Computed values

Compound, Symmetry, Method, Elastic stiffness coefficient c44 [GPa], νH, Polycrystalline longitudinal sound velocity [km s⁻¹], Transverse acoustic velocity vT in polycrystalline form [km s⁻¹], Debye temperature from elastic wave velocities [K], experiment
Cu, Fm-3m, PBEsol, 92.09, 0.341, 5.121, 2.514, 374.1, "C44 = 75.6 GPa (fcc, single crystal, 298 K), Poisson's ratio = 0.34 (fcc, 293 K), longitudinal speed of sound = 4660 m/s (sheet, grade M-1, acoustic wave velocities), transverse speed of sound = 2260 m/s (mean value), Debye temperature = 345 K (calorimetric)"